Calculated properties

When a neutral Cl atom interacting with a neutral Tl atom in vacuum (lowest electronic state found, relative to the separate atoms) is calculated with scalar-relativistic MP2 (remark: not checked against measurements), the E_int at R = 0.45 Å is 2686.4 eV, the E_int at R = 0.5 Å is 1957.7 eV, the E_int at R = 0.6 Å is 1111.9 eV, the E_int at R = 0.7 Å is 661.7 eV, the E_int at R = 0.8 Å is 398.9 eV and the E_int at R = 0.9 Å is 246.3 eV. When a neutral Si atom interacting with a neutral Zr atom in vacuum (lowest electronic state found, relative to the separate atoms) is calculated with scalar-relativistic ωB97M-V (remark: not checked against measurements), the E_int at R = 0.2 Å is 10369.0 eV, the E_int at R = 0.25 Å is 6366.9 eV, the E_int at R = 0.3 Å is 4148.4 eV, the E_int at R = 0.35 Å is 2856.4 eV, the E_int at R = 0.4 Å is 2058.1 eV and the E_int at R = 0.45 Å is 1514.9 eV. When a neutral Mo atom interacting with a neutral Rh atom in vacuum (lowest electronic state found, relative to the separate atoms) is calculated with scalar-relativistic MP2 (remark: not checked against measurements; less sure, as one determinant describes the pair poorly; far from CCSD(T), as second order isn't enough), the E_int at R = 1.8 Å is -2.580 eV. We ran scalar-relativistic r2SCAN on an isolated pair of neutral Se and Y atoms (lowest electronic state found, relative to the separate atoms) (remark: not checked against measurements) and found that its E_int at R = 2.2 Å is -4.544 eV. When an isolated pair of neutral As and Os atoms (lowest electronic state found, relative to the separate atoms) is calculated with scalar-relativistic LDA (remark: not checked against measurements; lacks spin-orbit coupling, which matters here), the E_int at R = 1 Å is 188.1 eV, the E_int at R = 1.1 Å is 116.5 eV, the E_int at R = 1.2 Å is 71.44 eV, the E_int at R = 1.3 Å is 43.19 eV, the E_int at R = 1.4 Å is 24.93 eV and the E_int at R = 1.5 Å is 12.72 eV. We ran scalar-relativistic r2SCAN on a neutral Na atom interacting with a neutral Hf atom in vacuum (lowest electronic state found, relative to the separate atoms) (remark: not checked against measurements; lacks spin-orbit coupling, which matters here) and found that its E_int at R = 1.5 Å is 12.90 eV, its E_int at R = 1.6 Å is 8.904 eV, its E_int at R = 1.8 Å is 4.444 eV, its E_int at R = 2 Å is 2.285 eV, its E_int at R = 2.2 Å is 1.121 eV and its E_int at R = 2.4 Å is 0.471 eV. We ran scalar-relativistic CCSD(T) on a neutral Mo atom interacting with a neutral Sn atom in vacuum (lowest electronic state found, relative to the separate atoms) (remark: not checked against measurements; less sure, as one determinant describes the pair poorly) and found that its E_int at R = 1.5 Å is 31.84 eV. We ran scalar-relativistic Hartree-Fock on a neutral Tc atom interacting with a neutral Ag atom in vacuum (lowest electronic state found, relative to the separate atoms) (remark: not checked against measurements) and found that its E_int at R = 0.8 Å is 568.0 eV, its E_int at R = 0.9 Å is 338.9 eV, its E_int at R = 1 Å is 209.4 eV, its E_int at R = 1.1 Å is 133.7 eV, its E_int at R = 1.2 Å is 87.77 eV and its E_int at R = 1.3 Å is 59.17 eV. We ran scalar-relativistic r2SCAN on an isolated pair of neutral Si and Se atoms (lowest electronic state found, relative to the separate atoms) (remark: not checked against measurements) and found that its E_int at R = 0.2 Å is 9024.8 eV, its E_int at R = 0.25 Å is 5634.8 eV, its E_int at R = 0.3 Å is 3660.3 eV, its E_int at R = 0.35 Å is 2479.4 eV, its E_int at R = 0.4 Å is 1751.7 eV and its E_int at R = 0.45 Å is 1285.3 eV. We ran scalar-relativistic MP2 on a neutral Ge atom interacting with a neutral Sn atom in vacuum (lowest electronic state found, relative to the separate atoms) (remark: not checked against measurements) and found that its E_int at R = 0.8 Å is 470.8 eV, its E_int at R = 0.9 Å is 286.2 eV, its E_int at R = 1 Å is 174.0 eV, its E_int at R = 1.1 Å is 107.2 eV, its E_int at R = 1.2 Å is 67.11 eV and its E_int at R = 1.3 Å is 42.40 eV. We ran scalar-relativistic LDA on an isolated pair of neutral Na atoms (lowest electronic state found, relative to the separate atoms) (remark: not checked against measurements) and found that its E_int at R = 0.35 Å is 841.9 eV, its E_int at R = 0.4 Å is 594.2 eV, its E_int at R = 0.45 Å is 432.0 eV, its E_int at R = 0.5 Å is 323.7 eV, its E_int at R = 0.6 Å is 199.6 eV and its E_int at R = 0.7 Å is 138.1 eV. We ran scalar-relativistic ωB97M-V on a neutral Be atom interacting with a neutral Tl atom in vacuum (lowest electronic state found, relative to the separate atoms) (remark: not checked against measurements; lacks spin-orbit coupling, which matters here) and found that its E_int at R = 1.3 Å is 15.28 eV, its E_int at R = 1.4 Å is 10.48 eV, its E_int at R = 1.5 Å is 7.217 eV, its E_int at R = 1.6 Å is 4.995 eV, its E_int at R = 1.8 Å is 2.180 eV and its E_int at R = 2 Å is 0.697 eV.